Calculations on Mg2Pb3S3Se2 (R-3m) (-1% biaxial strain in the (10-10) plane) with MGGAC yield a theoretical band gap of 1.0 eV. With r2SCAN0, we obtain for YAgSe$_{2}$ (C2/m) a theoretical band gap of 3.6 eV. Calculations on Cs$_{2}$AgRhF$_{6}$ (Fm$\bar{3}$m) with BLYP yield a theoretical band gap of 1.2 eV. With HSE06, we obtain for Ni$_{2}$Te (Cmcm) (+1% biaxial strain in the (010) plane) a theoretical band gap of 0.0 eV.